crystal & system & method & remark & result \\
\hline
gaseous CHCF & 10 Pa in 100 Pa of N2 & unimolecular rate theory on r²SCAN-D4//PBE0-D3(BJ) & the same calculation in ωB97M-V missed its lab check on main-group rates; faster routes may be missing & log10 of the upper limit to the total single-step unimolecular decomposition rate in s⁻¹ at 100 °C -60.2; log10 of the upper limit to the total single-step unimolecular decomposition rate in s⁻¹ at 200 °C -44.7; log10 of the upper limit to the total single-step unimolecular decomposition rate in s⁻¹ at 300 °C -34.6; log10 of the upper limit to the total single-step unimolecular decomposition rate in s⁻¹ at 400 °C -27.6 \\
gaseous RuO3 & 10 Pa in 100 Pa of N2 & unimolecular rate theory on CCSD(T)//PBE0-D3(BJ) & the same calculation in ωB97M-V missed its lab check on main-group rates; the fastest channel needs a change of spin, so may be far slower & log10 of the upper limit to the total single-step unimolecular decomposition rate in s⁻¹ at 100 °C -47.5; log10 of the upper limit to the total single-step unimolecular decomposition rate in s⁻¹ at 200 °C -34.8; log10 of the upper limit to the total single-step unimolecular decomposition rate in s⁻¹ at 300 °C -26.6; log10 of the upper limit to the total single-step unimolecular decomposition rate in s⁻¹ at 400 °C -20.9 \\
gaseous Al(hfac)I2 & 10 Pa in 100 Pa of N2, hfac: hexafluoroacetylacetonate & unimolecular rate theory on PBE0-D3(BJ) & the same calculation in ωB97M-V missed its lab check on main-group rates & log10 of the upper limit to the total single-step unimolecular decomposition rate in s⁻¹ at 100 °C -22.1; log10 of the upper limit to the total single-step unimolecular decomposition rate in s⁻¹ at 200 °C -13.9; log10 of the upper limit to the total single-step unimolecular decomposition rate in s⁻¹ at 300 °C -8.5; log10 of the upper limit to the total single-step unimolecular decomposition rate in s⁻¹ at 400 °C -4.7; lower-limit temperature for total one-step unimolecular decomposition at 0.01 s⁻¹ 500 °C \\
gaseous RhH(CO)4 & 10 Pa in 100 Pa of N2 & unimolecular rate theory on CCSD(T)//PBE0-D3(BJ) & the same calculation in ωB97M-V missed its lab check on main-group rates & log10 of the upper limit to the total single-step unimolecular decomposition rate in s⁻¹ at 100 °C 4.4; log10 of the upper limit to the total single-step unimolecular decomposition rate in s⁻¹ at 200 °C 5.6; log10 of the upper limit to the total single-step unimolecular decomposition rate in s⁻¹ at 300 °C 6.2; log10 of the upper limit to the total single-step unimolecular decomposition rate in s⁻¹ at 400 °C 6.5 \\
gaseous CH3CH2CH2N(CH3)CH3 & 10 Pa in 100 Pa of N2 & unimolecular rate theory on ωB97M(2)//PBE0-D3(BJ) & the same calculation in ωB97M-V missed its lab check on main-group rates & log10 of the upper limit to the total single-step unimolecular decomposition rate in s⁻¹ at 100 °C -25.8; log10 of the upper limit to the total single-step unimolecular decomposition rate in s⁻¹ at 200 °C -16.1; log10 of the upper limit to the total single-step unimolecular decomposition rate in s⁻¹ at 300 °C -9.7; log10 of the upper limit to the total single-step unimolecular decomposition rate in s⁻¹ at 400 °C -5.1; lower-limit temperature for total one-step unimolecular decomposition at 0.01 s⁻¹ 490 °C \\
gaseous Ir(CH2CHCH2)(CO)3 & 10 Pa in 100 Pa of N2 & unimolecular rate theory on r²SCAN-D4//PBE0-D3(BJ) & the same calculation in ωB97M-V missed its lab check on main-group rates & log10 of the upper limit to the total single-step unimolecular decomposition rate in s⁻¹ at 100 °C 3.6; log10 of the upper limit to the total single-step unimolecular decomposition rate in s⁻¹ at 200 °C 5.3; log10 of the upper limit to the total single-step unimolecular decomposition rate in s⁻¹ at 300 °C 6.1; log10 of the upper limit to the total single-step unimolecular decomposition rate in s⁻¹ at 400 °C 6.5 \\
gaseous TaF3 & 10 Pa in 100 Pa of N2 & unimolecular rate theory on ωB97M(2)//PBE0-D3(BJ) & the same calculation in ωB97M-V missed its lab check on main-group rates; the fastest channel needs a change of spin, so may be far slower; a ground state's spin is unsure & log10 of the upper limit to the total single-step unimolecular decomposition rate in s⁻¹ at 100 °C -72.6; log10 of the upper limit to the total single-step unimolecular decomposition rate in s⁻¹ at 200 °C -54.4; log10 of the upper limit to the total single-step unimolecular decomposition rate in s⁻¹ at 300 °C -42.6; log10 of the upper limit to the total single-step unimolecular decomposition rate in s⁻¹ at 400 °C -34.4 \\
gaseous NbOCl3 & 10 Pa in 100 Pa of N2 & unimolecular rate theory on CCSD(T)//PBE0-D3(BJ) & the same calculation in ωB97M-V missed its lab check on main-group rates & log10 of the upper limit to the total single-step unimolecular decomposition rate in s⁻¹ at 100 °C -42.4; log10 of the upper limit to the total single-step unimolecular decomposition rate in s⁻¹ at 200 °C -30.1; log10 of the upper limit to the total single-step unimolecular decomposition rate in s⁻¹ at 300 °C -22.3; log10 of the upper limit to the total single-step unimolecular decomposition rate in s⁻¹ at 400 °C -16.9 \\
gaseous AlCl & 10 Pa in 100 Pa of N2 & unimolecular rate theory on PBE0-D3(BJ) & the same calculation in ωB97M-V missed its lab check on main-group rates & log10 of the upper limit to the total single-step unimolecular decomposition rate in s⁻¹ at 100 °C -62.1; log10 of the upper limit to the total single-step unimolecular decomposition rate in s⁻¹ at 200 °C -47.6; log10 of the upper limit to the total single-step unimolecular decomposition rate in s⁻¹ at 300 °C -38.1; log10 of the upper limit to the total single-step unimolecular decomposition rate in s⁻¹ at 400 °C -31.4 \\
gaseous Rh(hfac)(CO)2 & 10 Pa in 100 Pa of N2, hfac: hexafluoroacetylacetonate & unimolecular rate theory on ωB97M-V//PBE0-D3(BJ) & this method missed its lab check on main-group rates & log10 of the upper limit to the total single-step unimolecular decomposition rate in s⁻¹ at 100 °C -9.6; log10 of the upper limit to the total single-step unimolecular decomposition rate in s⁻¹ at 200 °C -3.6; log10 of the upper limit to the total single-step unimolecular decomposition rate in s⁻¹ at 300 °C 0.2; log10 of the upper limit to the total single-step unimolecular decomposition rate in s⁻¹ at 400 °C 2.9; lower-limit temperature for total one-step unimolecular decomposition at 0.01 s⁻¹ 240 °C \\
gaseous TiI3 & 10 Pa in 100 Pa of N2 & unimolecular rate theory on ωB97M-V//PBE0-D3(BJ) & this method missed its lab check on main-group rates; unsure, as CCSD(T) disagrees & log10 of the upper limit to the total single-step unimolecular decomposition rate in s⁻¹ at 100 °C -20.8; log10 of the upper limit to the total single-step unimolecular decomposition rate in s⁻¹ at 200 °C -14.0; log10 of the upper limit to the total single-step unimolecular decomposition rate in s⁻¹ at 300 °C -9.6; log10 of the upper limit to the total single-step unimolecular decomposition rate in s⁻¹ at 400 °C -6.5; lower-limit temperature for total one-step unimolecular decomposition at 0.01 s⁻¹ 650 °C \\
gaseous Al(CH2CHCH2)Cl2 & 10 Pa in 100 Pa of N2 & unimolecular rate theory on ωB97M(2)//PBE0-D3(BJ) & the same calculation in ωB97M-V missed its lab check on main-group rates & log10 of the upper limit to the total single-step unimolecular decomposition rate in s⁻¹ at 100 °C -15.0; log10 of the upper limit to the total single-step unimolecular decomposition rate in s⁻¹ at 200 °C -9.1; log10 of the upper limit to the total single-step unimolecular decomposition rate in s⁻¹ at 300 °C -5.3; log10 of the upper limit to the total single-step unimolecular decomposition rate in s⁻¹ at 400 °C -2.5; lower-limit temperature for total one-step unimolecular decomposition at 0.01 s⁻¹ 420 °C \\
gaseous CO2 & 10 Pa in 100 Pa of N2 & unimolecular rate theory on r²SCAN-D4//PBE0-D3(BJ) & the same calculation in ωB97M-V missed its lab check on main-group rates; the fastest channel needs a change of spin, so may be far slower & log10 of the upper limit to the total single-step unimolecular decomposition rate in s⁻¹ at 100 °C -68.5; log10 of the upper limit to the total single-step unimolecular decomposition rate in s⁻¹ at 200 °C -51.8; log10 of the upper limit to the total single-step unimolecular decomposition rate in s⁻¹ at 300 °C -41.0; log10 of the upper limit to the total single-step unimolecular decomposition rate in s⁻¹ at 400 °C -33.4 \\
gaseous TiCpCl3 & 10 Pa in 100 Pa of N2 & unimolecular rate theory on ωB97M(2)//PBE0-D3(BJ) & the same calculation in ωB97M-V missed its lab check on main-group rates & log10 of the upper limit to the total single-step unimolecular decomposition rate in s⁻¹ at 100 °C -26.8; log10 of the upper limit to the total single-step unimolecular decomposition rate in s⁻¹ at 200 °C -17.0; log10 of the upper limit to the total single-step unimolecular decomposition rate in s⁻¹ at 300 °C -10.7; log10 of the upper limit to the total single-step unimolecular decomposition rate in s⁻¹ at 400 °C -6.3; lower-limit temperature for total one-step unimolecular decomposition at 0.01 s⁻¹ 540 °C \\
gaseous RuCl3 & 10 Pa in 100 Pa of N2 & unimolecular rate theory on r²SCAN-D4//PBE0-D3(BJ) & the same calculation in ωB97M-V missed its lab check on main-group rates; spin-orbit coupling is treated only roughly & log10 of the upper limit to the total single-step unimolecular decomposition rate in s⁻¹ at 100 °C -24.7; log10 of the upper limit to the total single-step unimolecular decomposition rate in s⁻¹ at 200 °C -16.9; log10 of the upper limit to the total single-step unimolecular decomposition rate in s⁻¹ at 300 °C -12.0; log10 of the upper limit to the total single-step unimolecular decomposition rate in s⁻¹ at 400 °C -8.5; lower-limit temperature for total one-step unimolecular decomposition at 0.01 s⁻¹ 755 °C \\
gaseous Ru(CH2CHCHCH2)(CO)3 & 10 Pa in 100 Pa of N2 & unimolecular rate theory on CCSD(T)//PBE0-D3(BJ) & the same calculation in ωB97M-V missed its lab check on main-group rates & log10 of the upper limit to the total single-step unimolecular decomposition rate in s⁻¹ at 100 °C -4.4; log10 of the upper limit to the total single-step unimolecular decomposition rate in s⁻¹ at 200 °C 0.4; log10 of the upper limit to the total single-step unimolecular decomposition rate in s⁻¹ at 300 °C 3.5; log10 of the upper limit to the total single-step unimolecular decomposition rate in s⁻¹ at 400 °C 5.2; lower-limit temperature for total one-step unimolecular decomposition at 0.01 s⁻¹ 145 °C \\
gaseous CF3CHO & 10 Pa in 100 Pa of N2 & unimolecular rate theory on r²SCAN-D4//PBE0-D3(BJ) & the same calculation in ωB97M-V missed its lab check on main-group rates; faster routes may be missing & log10 of the upper limit to the total single-step unimolecular decomposition rate in s⁻¹ at 100 °C -26.2; log10 of the upper limit to the total single-step unimolecular decomposition rate in s⁻¹ at 200 °C -17.2; log10 of the upper limit to the total single-step unimolecular decomposition rate in s⁻¹ at 300 °C -11.5; log10 of the upper limit to the total single-step unimolecular decomposition rate in s⁻¹ at 400 °C -7.6; lower-limit temperature for total one-step unimolecular decomposition at 0.01 s⁻¹ 640 °C \\
gaseous Mo(acac)3 & 10 Pa in 100 Pa of N2, acac: acetylacetonate & unimolecular rate theory on ωB97M(2)//PBE0-D3(BJ) & the same calculation in ωB97M-V missed its lab check on main-group rates & log10 of the upper limit to the total single-step unimolecular decomposition rate in s⁻¹ at 100 °C -23.6; log10 of the upper limit to the total single-step unimolecular decomposition rate in s⁻¹ at 200 °C -15.6; log10 of the upper limit to the total single-step unimolecular decomposition rate in s⁻¹ at 300 °C -10.4; log10 of the upper limit to the total single-step unimolecular decomposition rate in s⁻¹ at 400 °C -6.7; lower-limit temperature for total one-step unimolecular decomposition at 0.01 s⁻¹ 585 °C \\
gaseous WO2 & 10 Pa in 100 Pa of N2 & unimolecular rate theory on CCSD(T)//PBE0-D3(BJ) & the same calculation in ωB97M-V missed its lab check on main-group rates; spin-orbit coupling is treated only roughly; a ground state's spin is unsure & log10 of the upper limit to the total single-step unimolecular decomposition rate in s⁻¹ at 100 °C -81.8; log10 of the upper limit to the total single-step unimolecular decomposition rate in s⁻¹ at 200 °C -62.5; log10 of the upper limit to the total single-step unimolecular decomposition rate in s⁻¹ at 300 °C -49.9; log10 of the upper limit to the total single-step unimolecular decomposition rate in s⁻¹ at 400 °C -41.1 \\
gaseous CH3CH(CH3)NCCHNC(CH3)CH3 & 10 Pa in 100 Pa of N2 & unimolecular rate theory on ωB97M-V//PBE0-D3(BJ) & this method missed its lab check on main-group rates; faster routes may be missing & log10 of the upper limit to the total single-step unimolecular decomposition rate in s⁻¹ at 100 °C -5.2; log10 of the upper limit to the total single-step unimolecular decomposition rate in s⁻¹ at 200 °C 0.3; log10 of the upper limit to the total single-step unimolecular decomposition rate in s⁻¹ at 300 °C 3.7; log10 of the upper limit to the total single-step unimolecular decomposition rate in s⁻¹ at 400 °C 5.6; lower-limit temperature for total one-step unimolecular decomposition at 0.01 s⁻¹ 155 °C \\
gaseous CH3CH2CH2CH3 & 10 Pa in 100 Pa of N2 & unimolecular rate theory on CCSD(T)//PBE0-D3(BJ) & the same calculation in ωB97M-V missed its lab check on main-group rates; faster routes may be missing & log10 of the upper limit to the total single-step unimolecular decomposition rate in s⁻¹ at 100 °C -30.4; log10 of the upper limit to the total single-step unimolecular decomposition rate in s⁻¹ at 200 °C -19.6; log10 of the upper limit to the total single-step unimolecular decomposition rate in s⁻¹ at 300 °C -12.6; log10 of the upper limit to the total single-step unimolecular decomposition rate in s⁻¹ at 400 °C -7.6; lower-limit temperature for total one-step unimolecular decomposition at 0.01 s⁻¹ 575 °C \\
gaseous Al(N(CH3)2)2(EtCp) & 10 Pa in 100 Pa of N2 & unimolecular rate theory on CCSD(T)//PBE0-D3(BJ) & the same calculation in ωB97M-V missed its lab check on main-group rates & log10 of the upper limit to the total single-step unimolecular decomposition rate in s⁻¹ at 100 °C -10.0; log10 of the upper limit to the total single-step unimolecular decomposition rate in s⁻¹ at 200 °C -5.1; log10 of the upper limit to the total single-step unimolecular decomposition rate in s⁻¹ at 300 °C -1.4; log10 of the upper limit to the total single-step unimolecular decomposition rate in s⁻¹ at 400 °C 1.2; lower-limit temperature for total one-step unimolecular decomposition at 0.01 s⁻¹ 280 °C \\
gaseous AlBr3 & 10 Pa in 100 Pa of N2 & unimolecular rate theory on PBE0-D3(BJ) & the same calculation in ωB97M-V missed its lab check on main-group rates & log10 of the upper limit to the total single-step unimolecular decomposition rate in s⁻¹ at 100 °C -40.8; log10 of the upper limit to the total single-step unimolecular decomposition rate in s⁻¹ at 200 °C -29.5; log10 of the upper limit to the total single-step unimolecular decomposition rate in s⁻¹ at 300 °C -22.2; log10 of the upper limit to the total single-step unimolecular decomposition rate in s⁻¹ at 400 °C -17.2 \\
gaseous WOBr & 10 Pa in 100 Pa of N2 & unimolecular rate theory on ωB97M-V//PBE0-D3(BJ) & this method missed its lab check on main-group rates; spin-orbit coupling is treated only roughly; a ground state's spin is unsure & log10 of the upper limit to the total single-step unimolecular decomposition rate in s⁻¹ at 100 °C -40.5; log10 of the upper limit to the total single-step unimolecular decomposition rate in s⁻¹ at 200 °C -30.0; log10 of the upper limit to the total single-step unimolecular decomposition rate in s⁻¹ at 300 °C -23.1; log10 of the upper limit to the total single-step unimolecular decomposition rate in s⁻¹ at 400 °C -18.4 \\